Calculated properties

1. SnF4(001), reaction Sn(N2H4)* + 4 F* → Sn vacancy + SnF4(N2H4)(g) at a top Sn atom (originally bonded to 6 F), 1.65 nm² cell: RPBE//r2SCAN+rVV10 (remark: not checked against measurements) etch product desorption energy 1.97 eV